First-principles data

Ag₄NiCa (#187) by optPBE-vdW => density of states within about 0.2 eV of the Fermi level 0.406 states/eV per atom
Ni₂Ir₃La (#191) by optB88-vdW => density of states within about 0.2 eV of the Fermi level 0.916 states/eV per atom
CrB3 (R-3m) by HSE03 (remark: doubtful: the average over energy may be far from the value at the Fermi level itself, and can even change the other way) => density of states within about 0.2 eV of the Fermi level 0.082 states/eV per atom
VMoSi3Ge (Cm) by LDA => density of states within about 0.2 eV of the Fermi level 0.347 states/eV per atom
In5N3P2 (R-3m) by r2SCAN+SOC (remark: doubtful) => density of states within about 0.2 eV of the Fermi level 0.216 states/eV per atom
Ir₂HfSc (#123) by HSE06 => density of states within about 0.2 eV of the Fermi level 0.251 states/eV per atom, mean Fermi velocity 8.148 10⁵ m/s
MgSc2CSb (P4/mmm) by BEEF-vdW => density of states within about 0.2 eV of the Fermi level 0.411 states/eV per atom
ZnCu₂V (#123) by SCAN => density of states within about 0.2 eV of the Fermi level 0.678 states/eV per atom, mean Fermi velocity 4.532 10⁵ m/s
Y₂N (#166) by PBEsol => density of states within about 0.2 eV of the Fermi level 0.890 states/eV per atom, mean Fermi velocity 2.750 10⁵ m/s
Au₃Zr₂Cd (#123) by r2SCAN-L => density of states within about 0.2 eV of the Fermi level 0.774 states/eV per atom
Ga₃La₂Sr (#123) by vdW-DF3-opt1 => density of states within about 0.2 eV of the Fermi level 0.697 states/eV per atom
V₅ZrO₃ (#157), same cell size and shape as ZrAg₅O₃ by optB88-vdW+SOC (remark: doubtful: the run may have ended in a false, metastable or unconverged electronic or spin state) => density of states within about 0.2 eV of the Fermi level 1.296 states/eV per atom, largest spin moment on one atom 1.864 μB
GeVTe₃ (#148) by LDA => density of states within about 0.2 eV of the Fermi level 0.841 states/eV per atom, spin polarisation near the Fermi level 95.28 %, largest spin moment on one atom 2.423 μB
CoBi2O6 (P-31m), +2.4% uniaxial strain along [0001], other dimensions held by r2SCAN (remark: doubtful: two programs disagree under PBEsol) => density of states within about 0.2 eV of the Fermi level 0.295 states/eV per atom, spin polarisation near the Fermi level -94.71 %, largest spin moment on one atom 2.718 μB, uniaxial stress, positive in tension 3.194 GPa
ZnPSe (Pmn21) by PBEsol => density of states within about 0.2 eV of the Fermi level 0.356 states/eV per atom, shear modulus (Hill average) 26.81 GPa, Young's modulus (Hill average) 71.11 GPa, Drude plasma energy (mean over directions) 4.886 eV, resistivity times mean free path, ρλ (mean over directions) 15.09 10⁻¹⁶ Ω m², Poisson's ratio (Hill average) 0.326
CaZnSn (C2/m) by N12 => density of states within about 0.2 eV of the Fermi level 0.421 states/eV per atom